Computed values

## tetragonal HfZr3O8 (P-42m)
DFT (PBEsol) results
cell parameter a: 5.061 angstrom
lattice constant c: 5.164 angstrom
crystallographic density Dx: 7.284 g/cc
average nearest-neighbor distance ⟨dNN⟩: 2.066 angstrom
shortest bond length from Zr to its first coordination sphere: 2.075 angstrom